[r2SCAN] tetragonal CaPd2Al4 (P42/mnm): unsigned quadrupole coupling constant (QCC) of Pd = 65.4 MHz, position of the highest-frequency peak in the palladium NQR spectrum = 17.3 MHz, Vzz at the Al nucleus = 1.74 ×10²¹ V/m², quadrupole asymmetry parameter for aluminum = 0.25, unsigned quadrupole coupling constant (QCC) of Al = 6.17 MHz, position of the highest-frequency peak in the aluminum NQR spectrum = 1.83 MHz
[r2SCAN+rVV10] Cs2NaAsS4 (C2/m): unsigned quadrupole coupling constant (QCC) of As = 18.8 MHz, position of the highest-frequency peak in the arsenic NQR spectrum = 9.53 MHz
[r2SCAN] trigonal HfVGaN (P-3m1): unsigned quadrupole coupling constant (QCC) of V = 1.26 MHz, position of the highest-frequency peak in the vanadium NQR spectrum = 0.270 MHz, Vzz at the Ga nucleus = -14.7 ×10²¹ V/m², quadrupole asymmetry parameter for gallium = 0.00, unsigned quadrupole coupling constant (QCC) of Ga = 60.9 MHz, position of the highest-frequency peak in the gallium NQR spectrum = 30.5 MHz
[r2SCAN+U] orthorhombic CuCoF5 (Immm): unsigned quadrupole coupling constant (QCC) of Co = 19.9 MHz, position of the highest-frequency peak in the cobalt NQR spectrum = 4.06 MHz